CaH3IO6 [R3] by hybrid DFT (HSE06) → calculated band-gap energy 4.8 eV